We ran DFT-PBE on a two-dimensional crystal of ZrSnS₂TeSe (remark: doubtful) and found that its work function is 5.16 eV.